Simulation summary

monoclinic CsAgAu2Se2 in C2/c / MS0 (remark: doubtful: it includes the strain energy of another functional's geometry) / energy relative to the C2/m order with 67% unlike pairs 3.525 meV/atom